First-principles data

Si-N bond scission by aqueous HF in Si(NH2)3-NH2 (a model cluster for Si3N4), 4 added explicit waters, c(etchant) = 1 mol/L, associative path instead of the lowest path located
functional: ωB97M-V/SMD//B3LYP-D4
remark: this method missed its lab check; ωB97M-V's Si-N barriers are far below those from measured etch rates
Gibbs free energy barrier at 25 °C (largest rise from the reactants or any preceding minimum): 23.5 kJ mol⁻¹

wet-etch step in which HCl in water breaks the Ga-N bond of the GaN cluster model Ga(OH)F(H2O)-NHGa(OH)2(H2O), reactants plus 3 explicit H2O, preformed etchant complex conc. 1 M, incoming group attaches to the metal first
functional: r²SCAN-D4/SMD//B3LYP-D4
remark: this method missed its lab check; the metal has fewer neighbors than in many solids, so may react far more easily than its film; the metal may hold too few waters; ωB97M-V's barriers on metals are below measured ones; forms with a further bridge, which can be much lower, were left out
Gibbs free energy barrier at 25 °C (largest rise from the reactants or any preceding minimum): 55.1 kJ mol⁻¹
log₁₀(k_TST/s⁻¹) per bond (25 °C, [preassociated etchant] = 1 M): 3.1

4H-silicon carbide, complex of O in an interstitial position and a vacant Si site, h configuration on the Si sublattice, M(q = 0) = 0 μ_B, M(q = -1) = 1 μ_B
functional: HISS
remark: the same atoms are lower as another defect; the spin is unsure; may be a broken-symmetry spin state; other motions may carry the capture; such barriers missed their lab check, and real ones can be far lower
Marcus barrier height for electron trapping at the defect with charge 0: 0.17 eV

gas-phase dissociative electron attachment e⁻ + La(SiMe3)Cl2 → LaCl2⁻ + SiMe3
functional: B2GP-PLYP-D3(BJ)//ωB97X-D3(BJ)
remark: not checked against measurements
thermochemical reaction threshold ΔE(0 K): 1.10 eV

Si vacancy defect near the (001) Si/Si2N2O interface, 9.0 Å into Si from interface 2, 4-fold Si-coordinated site
functional: TASK
remark: one site in one model; one charge is only metastable; a nearby site is lower; a lower state of another sort isn't counted; a broken-symmetry spin state; the same calculation in HSE06 missed its lab check
defect level (+1/0) above EV of silicon: -0.14 eV

a-In-Ga-O (cation ratio In:Ga = 1:5), In atom (bonded to 6 O; 3.70 Å from the defect) at an O vacancy (charge +2; the missing O was bonded to 3 Ga; nearest metals Ga at 1.9 Å, Ga at 1.9 Å, Ga at 2.0 Å, Ga at 3.5 Å and Ga at 3.6 Å)
functional: HSE06 on r²SCAN geometries
remark: such values missed their lab check, which had only other elements; a learned potential made the glass
¹¹⁵In quadrupolar coupling constant C_Q: -168 MHz

a-In-Zn-O (cation ratio In:Zn = 1:5), O atom (bonded to 2 In and 2 Zn; 3.91 Å from the defect) at an O vacancy (charge +2; the missing O was bonded to 4 Zn; nearest metals Zn at 2.0 Å, Zn at 2.1 Å, Zn at 2.3 Å, Zn at 2.5 Å and Zn at 3.3 Å)
functional: DFT-r2SCAN
remark: such values missed their lab check; a learned potential made the glass; includes a lasting rearrangement of the glass
C_Q (e²qQ/h) of ¹⁷O: 2.61 MHz
quadrupole asymmetry parameter η: 0.52

monoclinic HfO2 (P21/c), N on O's site next to a vacancy of O, on the O site with 3 Hf neighbours at a mean 2.08 Å and the O site with 3 Hf neighbours at a mean 2.08 Å, net spin 0 μB at charge +3 and 1 μB at charge +2, in a metastable form at charge +3
functional: DFT-r2SCAN
remark: one charge is never the lowest (negative U); such values missed their lab check
reorganization energy in charge state +2, from the optimized geometry of charge state +3: 3.64 eV

magnesium oxide (#225), complex of a vacant Mg site and a Ga-for-Mg substitution, charge +2, spin 3/2, about C2v symmetry, nucleus: Mg with 6 O at 2.00 to 2.23 Å, 2.23 Å from the atom with the most spin, mean of 2 alike
functional: r²SCAN on HSE06 geometries
remark: the isotropic part lacks core polarization
²⁵Mg Fermi contact term a_iso: 1.53 MHz
axial component b of the ²⁵Mg hyperfine tensor (A∥ = A_iso + 2b): -0.22 MHz

transition state for the gas-phase silylation reaction Pt(CH3)2(CO)2 + Si2H6 → Pt(SiH3)(CH3)(CO)2 + SiH3CH3, step 1 of 2 on the singlet surface
functional: ωB97X-D3(BJ)
distance between the Si and C atoms that become bonded in the reaction: 3.01 Å
Si–C Mayer BO (bond made in the reaction): 0.03

vacant O site near the boundary between non-crystalline Y2O3 and non-crystalline SiO2, a-SiO2 side, 5.6 Å from interface 1, site with 2 Si nearest neighbors
functional: DFT-r2SCAN
remark: one site in one model; includes a wider rearrangement of the stack; an unsure charge correction; the same calculation in HSE06 missed its lab check
effective Hubbard correlation energy U of the defect at charge +1: -1.91 eV

β-Ga2O3 (C2/m), K on Ga's site, charge +1, spin 3/2, on the Ga site with 4 O at a mean 1.84 Å, about C1 symmetry, nucleus: O with 2 Ga at 1.86 to 1.88 Å and 1 K at 2.31 Å, 3.84 Å from the atom with the most spin
functional: DD-PBE0 on HSE06 geometries
remark: a lower, rearranged state exists
isotropic part of the ¹⁷O hyperfine tensor: -19.9 MHz
¹⁷O dipolar hyperfine coupling T (A∥ = a_iso + 2T): -36.7 MHz
spin density integrated over the atom's Voronoi cell: 0.695 electrons

dissociation of adsorbed Mo((CH3)3CN)2(NH2) into adsorbed Mo((CH3)3CN)2 and adsorbed NH2 on Mo/N-terminated β-Mo2N(001)
functional: RPBE//rev-vdW-DF2
remark: this method puts whole depositions too far uphill; the program warned about an electronic state
energy change of the surface reaction, each species adsorbed on its own: -0.26 eV

bare GaN(10-10), surface Ga atom (bonded to 3 N, and to O of the adsorbate; 0.1 Å above the adsorbate-free surface's top heavy atom) beside reacted RuO4 (split into O3Ru (on Ga and N) and O (on Ga)), coverage 1.01 per nm²
functional: HSE06 ΔSCF on r²SCAN+rVV10 geometries
remark: its lab check passed, but had no case like this; other products may be lower; less sure, as electrons probably drifted into a level that the hole pulls down
Ga 2p3/2 binding energy shift relative to the substrate peak: 0.97 eV

the intermediate in the aqueous cleavage of the Si-H bond of Si(OSiH3)(SiH3)2-H (a cluster model of silicon's native oxide) by water (helped by NH3), 3 further explicit waters, etchant at 1 mol/L, associative path; at this point: adduct
functional: ωB97M-V/SMD//B3LYP-D4
Si-H Wiberg bond order (bond to the leaving group): 0.90
IAO atomic charge at the Si centre: 0.70 e
leaving H atom charge (IAO): -0.17 e

surface reaction (CH3)2NNH2(ads) → N(CH3)2(ads) + NH2(ads) on CH2CHCH2-covered Ru(0001) (2.9 CH2CHCH2 per nm²), in-plane cell area 1.02 nm²
functional: harmonic transition-state theory on rev-vdW-DF2
remark: this method missed its lab check on clean surfaces' barriers; any barrier to entering the layer is left out; may be too fast, as any rise to the separated fragments isn't counted
log10(reaction probability per collision from the gas) at 300 °C, site blocking by the layer ignored: -0.1

theta-alumina, complex of a vacant O site and a F-for-O substitution, charge 0, spin 1/2, on the O site with 3 Al at a mean 1.83 Å and the O site with 3 Al at a mean 1.79 Å, about C1 symmetry, nucleus: F with 3 Al at 1.92 to 2.14 Å, part of the defect, 2.14 Å from the atom with the most spin
functional: PBEsol on HSE06 geometries
spin density integrated over the atom's Voronoi cell: 0.035 electrons

β-Si3N4(0001) with 6.0 OH/nm² and 6.0 NH/nm², band of the bend of OH bonded to Si (mixed with the antisymmetric Si-N stretch of NH bonded to two Si; Si-O stretch of OH bonded to Si; 9 modes per cell), in-plane cell area of 1.5 nm²
functional: DFT-PBEsol
remark: such values missed their lab check in r2SCAN+rVV10
intensity-weighted band centre (harmonic): 1047 cm⁻¹

bilayer of H-WSTe (S-W-Te from the bottom) in AbA CaC stacking, registry given bottom first, anions in caps
functional: DFT (LDA)
remark: not checked against measurements; rough, as the gap is nearly or fully closed
energy relative to AbA BcB stacking: 22.33 meV per unit cell
vdW gap d_vdW (atomic plane to atomic plane): 3.209 Å
potential step (top vacuum minus bottom vacuum): 2565.6 mV
interlayer shear frequency ωS in the rigid-layer model: 13.5 cm⁻¹
interlayer breathing frequency ωLB in the rigid-layer model: 25.5 cm⁻¹

adsorbate-free rutile-type SnO2(110), ordered monolayer of the phosphonic acid C10H6F17O3P (R-PO(OH)2 → RPO3H* + H*, R = 1H,1H,2H,2H-perfluorodecyl, H* on a surface anion), 2.33 × 10¹⁴ molecules/cm², 1 per cell
functional: r²SCAN+rVV10 on rev-vdW-DF2 geometries
remark: not checked against measurements; sensitive to the slab's thickness; protons moved, so the layer isn't quite the equation's product
average reaction energy per adsorbate (uncoated surface and gas as reference, negative = favourable): -5.05 eV

lone sodium adatom on monolayer MoSe2
functional: r²SCAN+rVV10
remark: this method missed its lab check on barriers; may depend on the cell and k-mesh
lowest hopping diffusion barrier: 0.108 eV

Ge(001)-2×1 with all other surface sites capped by H, band of the rock of GeH3 bonded to Ge (4 modes per cell) at the reacting site after the step Ge2H6(g) → GeH3* + GeH3* (at the two atoms of one dimer (bare Ge and bare Ge)), in-plane cell area of 2.6 nm²
functional: DFT-PBEsol
remark: not checked against measurements; the product may have lower forms
IR intensity per cell with the field normal to the surface: 0.4 km/mol

zinc-blende indium phosphide (#216), In antisite on the P site, N↑ − N↓ equivalent to 2 μB at q = +2 and 3 μB at q = +1
functional: DFT-r2SCAN
remark: the spin is unsure; from an extrapolated curve; such values missed their lab check
reorganization energy in charge state +2, from the optimized geometry of charge state +1: 0.16 eV
Huang–Rhys S of the final charge state +2 after a vertical transition at the geometry of charge state +1: 14

freestanding Hf0.5Zr0.5O2 membrane with (001) faces and 6 cation layers, derived from the polar oIII polymorph (Pca2_1), polar axis c, Hf and Zr in alternate planes, with 1 × (O replaced by NH) on each face per 26 Å² cell, faces named by its polarization as cut
functional: r²SCAN+rVV10
remark: not checked against measurements; the film left that phase as it relaxed, and what it became depends on the search; rough, as the bare film leaves this phase
ΔE_rxn of the bare slab with NH3, evolving H2O, per O exchanged for NH (negative if exothermic): 1.133 eV